Compound	Space group	Theory	Result
Sm2Mg2NiCuBi4	R3m	HSE06+D3	density 9.01 g/cm³; energy above competing phases 26 meV/atom
Pb6Cu2S7	R-3	DFT (r2SCAN)	density 7.23 g/cm³; energy above competing phases 30 meV/atom; cohesive energy 3.56 eV/atom
Mg2Zn2Zr3	I4/mmm	DFT (r2SCAN)	density 5.39 g/cm³; energy above competing phases 27 meV/atom; cohesive energy 3.51 eV/atom; states at Fermi level 0.55 per eV per atom
Ba4RuZn	R-3m	DFT (r2SCAN)	largest atomic moment 0.20 μB; magnetisation 0.00 T; size of the spin polarisation at Fermi level 0.00 %; lead of parallel spins over the best other order -14 meV per magnetic atom
Ge12KPt4	Im-3	DFT (r2SCAN)	volume 19.3 Å³/atom
TaMo4ReS12	P-6	r²SCAN+rVV10	calculated band gap 0.74 eV
Cs27Ga11Te10	P3	DFT (r2SCAN)	shear modulus 4 GPa; Young's modulus 10 GPa
NaHfS2	P63/mmc	DFT (r2SCAN)	energy of formation -1.66 eV/atom